Simulation summary

| Compound | Space group | Method | Calculated Eg [eV] |
|---|---|---|---|
| Li4Au3F12 | Im-3 | HSE06 hybrid DFT | 0.0 |